Calculated properties

- AgKMnTe₂ (I-4m2): PBEsol ρ 5.423 g/cm³, mean nearest-neighbour (NN) spacing 2.940 angstrom, unit-cell edge length a 4.341 angstrom, cell length c 14.85 angstrom, average distance from the K site to its 8 nearest neighbors 3.671 angstrom
- SnW₂S₈ (P-3m1): r²SCAN+D3(BJ) ρ 4.314 g/cm³, mean nearest-neighbour (NN) spacing 2.215 angstrom, unit-cell edge length a 7.107 angstrom, cell length c 6.538 angstrom, average distance from the Sn site to its 6 nearest neighbors 2.580 angstrom
- Ir₃AgCu₂ (P3m1): r2SCAN ρ 16.07 g/cm³, mean nearest-neighbour (NN) spacing 2.610 angstrom, unit-cell edge length a 2.704 angstrom, cell length c 13.24 angstrom, average distance from the Ir site to its 12 nearest neighbors 2.719 angstrom
- Fe5Zn (P4/mmm): PBEsol (remark: doubtful) ρ 8.430 g/cm³, mean nearest-neighbour (NN) spacing 2.426 angstrom, cell length c 8.450 angstrom, average distance from the Zn site to its 14 nearest neighbors 2.652 angstrom
- Fe₃Cu₂Co₂ (C2/m): PBEsol ρ 8.899 g/cm³, mean nearest-neighbour (NN) spacing 2.439 angstrom, unit-cell edge length a 11.09 angstrom, cell parameter along the b axis 2.488 angstrom, cell length c 6.023 angstrom, ∠(a, c) of the conventional cell 112.1 deg
- Ag₃VSe₄ (P-42m): PBEsol ρ 6.099 g/cm³, mean nearest-neighbour (NN) spacing 2.446 angstrom
- Rb₂NbBr₂I₄ (I4/mmm): r2SCAN ρ 4.344 g/cm³, mean nearest-neighbour (NN) spacing 2.972 angstrom, unit-cell edge length a 8.258 angstrom, cell length c 10.44 angstrom, average distance from the Rb site to its 12 nearest neighbors 3.988 angstrom
- HfNbMo₂N₄ (P-3m1), P-3m1-ordered, unlike-pair fraction 0%: PBEsol ρ 10.43 g/cm³, mean nearest-neighbour (NN) spacing 2.158 angstrom, unit-cell edge length a 2.959 angstrom, cell length c 21.81 angstrom
- PtAu4Cu3 (Pmmm): r2SCAN ρ 16.14 g/cm³, mean nearest-neighbour (NN) spacing 2.721 angstrom, unit-cell edge length a 3.789 angstrom, cell parameter along the b axis 4.016 angstrom, cell length c 7.934 angstrom, average distance from the Pt site to its 12 nearest neighbors 2.788 angstrom
- TaFeNi2 (P4/mmm): r2SCAN ρ 12.11 g/cm³, mean nearest-neighbour (NN) spacing 2.533 angstrom, unit-cell edge length a 3.583 angstrom, cell length c 3.783 angstrom, shortest Ni nearest-neighbor distance 2.533 angstrom
- NbSnSe₄ (C2/m): r²SCAN+D3(BJ) ρ 5.903 g/cm³, mean nearest-neighbour (NN) spacing 2.623 angstrom, unit-cell edge length a 13.76 angstrom, cell parameter along the b axis 3.664 angstrom, cell length c 6.726 angstrom, ∠(a, c) of the conventional cell 119.0 deg
- HfSc₃Ru₆Ni₂ (R3m): r2SCAN ρ 9.257 g/cm³, mean nearest-neighbour (NN) spacing 2.673 angstrom, unit-cell edge length a 5.104 angstrom, cell length c 24.74 angstrom, average distance from the Hf site to its 16 nearest neighbors 3.012 angstrom
- TlGaSTe (P3m1): r²SCAN+D3(BJ) ρ 6.231 g/cm³, mean nearest-neighbour (NN) spacing 2.603 angstrom, unit-cell edge length a 4.001 angstrom, cell length c 16.68 angstrom, average distance from the Tl site to its 4 nearest neighbors 2.699 angstrom
- Ba₂Al₂O₅ (Immm): HSE06 ρ 3.353 g/cm³, mean nearest-neighbour (NN) spacing 1.909 angstrom, unit-cell edge length a 4.007 angstrom, cell parameter along the b axis 6.284 angstrom, cell length c 16.07 angstrom, average distance from the Ba site to its 6 nearest neighbors 2.714 angstrom
- RbPtO₆I (P312): PBEsol ρ 5.619 g/cm³, mean nearest-neighbour (NN) spacing 2.041 angstrom, unit-cell edge length a 5.201 angstrom, cell length c 6.351 angstrom, average distance from the Rb site to its 6 nearest neighbors 2.845 angstrom
- BaLi₄Y₄ (I4/mmm): PBEsol ρ 3.295 g/cm³, mean nearest-neighbour (NN) spacing 3.034 angstrom, unit-cell edge length a 9.789 angstrom, cell length c 5.476 angstrom, average distance from the Li site to its 12 nearest neighbors 3.407 angstrom